Simulation summary

crystal	symmetry	system	method	remark	magnetic moment per atom [Bohr magnetons per atom]
Co2Ni	I4/mmm	-	DFT-PBEsol	-	1.32
LaFeGe3 (1 0 0)	I4mm	d_slab = 8.6 Å	DFT-PBEsol	-	0.23
MnAu3	-	(100)-oriented film, ~8 Å thick	HSE12s	-	1.20
Ba2CoN2	-	(001)-oriented film, thickness ≈ 13 Å, indices referred to the ordered cell	DFT-PBEsol	-	0.20
PtNi2Cu3	P-6m2	(11-20) surface, 5.2 Å film	DFT-PBEsol	doubtful	0.16
RuNi8 (1 1 0)	I4/mmm	d_slab = 10.5 Å	DFT-r2SCAN	-	0.86
MoCo5Pt6 (0 0 1)	Immm	d_slab = 11.3 Å	DFT-PBEsol	-	0.74
Mn2AlGa5	C222	-	DFT-r2SCAN	-	0.79